crystal & symmetry & case & method & remark & result \\
\hline
(10-11)-oriented Mn5Si3-type Zr5Si3 surface & P63/mcm, hexagonal & terminated by 2 Zr, with Si beneath & DFT-r2SCAN & - & E_vac − E_F 3.3 eV \\
(101)-oriented La6SnBi surface & P4/mmm, tetragonal & terminated by a half layer of LaBi, with 2 La beneath & DFT-r2SCAN & - & out-of-plane displacement of outer bismuth atoms (positive away from the slab centre) -0.30 Å; out-of-plane displacement of outer lanthanum atoms (positive away from the slab centre) -0.52 Å \\
ordered MgTe0.5Se0.5 & I-42d, tetragonal & Br replacing Se (Br_Se) & r²SCAN+rVV10 with HSE06 band edges & - & no. of unpaired e⁻ (charge +1) 0.00; no. of unpaired e⁻ (charge 0) 1 \\
LiSc3Br8 & R-3m, rhombohedral & migration of the Li vacancy, path: the easiest & r²SCAN+rVV10 on a learned potential's paths & - & E_m (hops between the migrating species' own sites only) 0.61 eV \\
(301)-oriented ZrW4O12 surface & I4/mmm, tetragonal & O-terminated, with a half layer of W and 2 O beneath & DFT-r2SCAN & - & azimuthally averaged tensile surface stress 1.2 N/m \\
tungstenite (tungsten disulfide) & P63/mmc, hexagonal & pair made of Cl replacing S and a S vacancy (Cl_S–V_S) & DFT-HSE06 & - & donor level (+1/0) above E_v 0.49 eV; donor ionization energy (+1/0) 1.02 eV; acceptor ionization energy (0/-1) 1.21 eV; acceptor level (0/-1) below E_c 0.30 eV \\
Sr2(CN2)Cl2 & C2/m, monoclinic & Si replacing N (Si_N) & DD-RSH-CAM & further charges may be stable & transition level (+3/+1) above E_v 3.01 eV; transition level (+3/+1) below E_c 4.11 eV; donor level (+1/0) above E_v 3.17 eV; donor ionization energy (+1/0) 3.95 eV; acceptor ionization energy (0/-1) 4.31 eV; acceptor level (0/-1) below E_c 2.81 eV \\
stibiocolumbite (NbSbO4) & - & H at an interstitial site (H_i) & DFT-HSE06 & - & donor level (+1/0) above E_v 3.13 eV; donor ionization energy (+1/0) 0.60 eV; acceptor ionization energy (0/-1) 3.20 eV; acceptor level (0/-1) below E_c 0.53 eV \\